First-principles data

Calculations on Cs2ZnPdF6 in Fm-3m with r²SCAN+rVV10 yield a formation energy of -2.49 eV/atom.

With r²SCAN+rVV10, we obtain for Ga$_{3}$GdNiZn in Cmcm a volume of 16.5 Å³/atom.

Calculations on CuEuSi in Pnma with r²SCAN yield a largest atomic moment of 6.67 μB, a magnetisation of 0.00 T, a size of the spin polarisation at Fermi level of 0.0 % and a lead of parallel spins over the best other order of -13 meV per magnetic atom.

Calculations on NaScSiO4 in R-3 with r²SCAN yield a volume of 13.9 Å³/atom.

With r²SCAN+U, we obtain for Ag3Fe2O5 in P-1 a density of 6.67 g/cm³ and an energy above competing phases of 27 meV/atom.

With r²SCAN, we obtain for Cl$_{4}$Os in Cmmm a net magnetic moment of 0.00 μB/atom.

With GGA-PBE, we obtain for In2W3O12 in R3 a net magnetic moment of 0.00 μB/atom.

With LDA, we obtain for NaLiSi2 in C2/c a density of 1.74 g/cm³.

Calculations on F$_{2}$LiSY in Cmcm with r²SCAN yield a density of 3.83 g/cm³, an energy above competing phases of 46 meV/atom and a cohesive energy of 5.32 eV/atom.

With r²SCAN+rVV10, we obtain for Bi$_{2}$InTe$_{4}$ in R-3m a density of 7.43 g/cm³, an energy above competing phases of 35 meV/atom, a cohesive energy of 2.82 eV/atom and a states at Fermi level of 0.51 per eV per atom.

Calculations on K$_{2}$NiO$_{6}$Os in Fm-3m with r²SCAN yield a volume of 11.9 Å³/atom.

With r²SCAN, we obtain for ordered KMoBr$_{2.5}$Cl$_{1.5}$ in C2 a density of 3.54 g/cm³, an energy above competing phases of 20 meV/atom and a cohesive energy of 3.28 eV/atom.

Calculations on CrISe in I4$_{1}$md with r²SCAN yield a density of 5.37 g/cm³, an energy above competing phases of 42 meV/atom and a cohesive energy of 3.14 eV/atom.

Calculations on AlO$_{6}$PSn$_{2}$ in P-31c with r²SCAN+rVV10 yield a net magnetic moment of 0.00 μB/atom.

Calculations on SnI2F2 in R3 with r²SCAN+rVV10 yield a net magnetic moment of 0.00 μB/atom.

With HSE, we obtain for AgS$_{2}$Sc in R-3m a calculated least direct gap of 2.93 eV.

Calculations on KFe(SO4)2 in C2/m with r²SCAN yield a calculated least direct gap of 1.95 eV.

With GGA-PBE, we obtain for CrK$_{2}$MnO$_{4}$ in I-4 a formation energy of -1.71 eV/atom.

With r²SCAN+U, we obtain for ZnCr2TcO6 in R3 a largest atomic moment of 2.48 μB, a magnetisation of 0.34 T and a lead of parallel spins over the best other order of -46 meV per magnetic atom.

With GGA-PBE, we obtain for NbSiZr in I4/mmm a formation energy of -0.76 eV/atom.

With G0W0 with the Wannier-Mott model (from r²SCAN), we obtain for wurtzite ZnS in P63mc an energy of the lowest direct exciton by G0W0 and the Bethe-Salpeter equation of 3.69 eV.

Calculations on MnSc2O4 in Fd-3m with GGA-PBE yield a density of 3.97 g/cm³, an energy above competing phases of 40 meV/atom and a cohesive energy of 6.42 eV/atom.

With HSE, we obtain for Li$_{8}$N$_{2}$O in R-3m a volume of 8.3 Å³/atom.

Calculations on Co3O4 in Fd-3m with r²SCAN+U yield a net magnetic moment of 0.00 μB/atom.